Simulation summary

[r2SCAN+rVV10 with HSE06 band edges] Fm-3m PbSe(100)/I-42d MgSiAs2(101) heterointerface: valence-band edge of the film above that of the substrate = 0.164 eV, conduction-band edge of the film above that of the substrate = -1.28 eV